{"formula": "interstitial O impurity in the subsurface of Ir(211) (stepped)", "case": "1.4 oxygen atoms per nm², in the most stable of the sites lying up to 2.15 Å under the surface", "xc": "r²SCAN+rVV10 on rescaled rev-vdW-DF2 geometries", "remark": "the same calculation in rev-vdW-DF2 missed its lab check on pure metals", "absorption energy (μ_O = E(H2O) − E(H2), gas-phase references, exothermic negative) [eV]": 3.65, "energy relative to the O adatom [eV]": 3.89}